Compound, Symmetry, Functional, Lowest optical phonon at the zone centre (negative if imaginary) [cm⁻¹]
V8Rh, I4/mmm, PET-OMat-S (machine-learned potential), 142.8